First-principles data

La6CP2 (P2_1/c) was studied in r²SCAN+rVV10, where its principal component of the electric field gradient at the carbon site equals 0.36 ×10²¹ V/m², its (V_xx − V_yy)/V_zz at the C site equals 0.55, its principal component of the electric field gradient at the phosphorus site equals -1.88 ×10²¹ V/m² and its (V_xx − V_yy)/V_zz at the P site equals 0.27. Within DFT (r2SCAN), MoYC2 (Pnma) is found to have a principal component of the electric field gradient at the yttrium site of -1.72 ×10²¹ V/m², a (V_xx − V_yy)/V_zz at the Y site of 0.39, a principal component of the electric field gradient at the molybdenum site of 6.65 ×10²¹ V/m², a (V_xx − V_yy)/V_zz at the Mo site of 0.83, a Mo NQCC (absolute value) of 3.54 MHz and a maximum molybdenum nuclear quadrupole resonance (NQR) frequency of 0.961 MHz. Fr2PuO3 (Cmc21) was studied in r²SCAN+U, where its principal component of the electric field gradient at the francium site equals 9.27 ×10²¹ V/m² and its (V_xx − V_yy)/V_zz at the Fr site equals 0.85. Within r²SCAN+U, Ti2CrNaO6 (C2/c) is found to have a principal component of the electric field gradient at the sodium site of -1.41 ×10²¹ V/m², a (V_xx − V_yy)/V_zz at the Na site of 0.85, a Na NQCC (absolute value) of 3.55 MHz, a maximum sodium nuclear quadrupole resonance (NQR) frequency of 1.97 MHz, a principal component of the electric field gradient at the chromium site of 0.70 ×10²¹ V/m² and a (V_xx − V_yy)/V_zz at the Cr site of 0.70. Within r²SCAN+rVV10, Ca3Cs2Br8 (C2/m) is found to have a principal component of the electric field gradient at the cesium site of -6.64 ×10²¹ V/m², a (V_xx − V_yy)/V_zz at the Cs site of 0.25, a Cs NQCC (absolute value) of 0.551 MHz and a maximum cesium nuclear quadrupole resonance (NQR) frequency of 0.117 MHz. Al6VZr (P4/mmm) was studied in DFT (r2SCAN), where its principal component of the electric field gradient at the zirconium site equals -2.23 ×10²¹ V/m², its (V_xx − V_yy)/V_zz at the Zr site equals 0.00, its Zr NQCC (absolute value) equals 9.48 MHz, its maximum zirconium nuclear quadrupole resonance (NQR) frequency equals 2.84 MHz, its principal component of the electric field gradient at the vanadium site equals -4.95 ×10²¹ V/m² and its (V_xx − V_yy)/V_zz at the V site equals 0.00. Within DFT (r2SCAN), AuMgY (P-62m) is found to have a principal component of the electric field gradient at the yttrium site of 2.85 ×10²¹ V/m², a (V_xx − V_yy)/V_zz at the Y site of 0.58, a principal component of the electric field gradient at the magnesium site of -0.27 ×10²¹ V/m², a (V_xx − V_yy)/V_zz at the Mg site of 0.77, a Mg NQCC (absolute value) of 1.32 MHz and a maximum magnesium nuclear quadrupole resonance (NQR) frequency of 0.361 MHz. Pd4TiZrHfAs4 (Pm) was studied in DFT (r2SCAN), where its principal component of the electric field gradient at the hafnium site equals 10.7 ×10²¹ V/m², its (V_xx − V_yy)/V_zz at the Hf site equals 0.75, its Hf NQCC (absolute value) equals 872 MHz, its maximum hafnium nuclear quadrupole resonance (NQR) frequency equals 176 MHz, its principal component of the electric field gradient at the zirconium site equals -2.93 ×10²¹ V/m² and its (V_xx − V_yy)/V_zz at the Zr site equals 0.24.